DFT results

r2SCAN with HSE06 band edges predicts that W<sub>As</sub> in BaAs<sub>2</sub>O<sub>6</sub> (C2/c, No. 15) (4e Wyckoff site, (x, y, z) = (0, 0.69, 0.25)) has a transition level ε(+1/−1) measured from the VBM of 3.28 eV and a transition level ε(+1/−1) measured down from the CBM of 1.72 eV. r2SCAN + SOC predicts that Ni<sub>3</sub>Pt<sub>4</sub>Zn<sub>2</sub> (C2/m, No. 12) has a magnetic anisotropy constant K of 2.67 MJ/m³, a magnetic anisotropy energy (MAE) of 0.67 meV per magnetic atom, an anisotropy field of 25 T, a magnetic hardness parameter κ of 6.82 and a theoretical maximum energy product of 14 kJ/m³. r2SCAN meta-GGA predicts that the 193Ir Mössbauer resonance in Hf<sub>2</sub>Ni<sub>2</sub>Ir<sub>2</sub>ZnAl (P-4m2, No. 115) has a quadrupolar splitting for Ir of -0.16 mm/s, an iridium electric field gradient (V<sub>zz</sub>) of -0.94 ×10²¹ V/m² and an electric field gradient asymmetry η at the iridium nucleus of 0.82. r2SCAN with HSE06 band edges gives Ge<sub>B</sub> in gamma-LiBO<sub>2</sub> (growth conditions giving the lowest defect formation energy) a formation energy (charge +1, Fermi level at VBM) of -2.31 eV.